formula  space group  method  remark  highest Γ-point phonon frequency [cm-1]
Hf3Zr2CN4  I4mm  DFT-PBEsol  without LO-TO splitting  584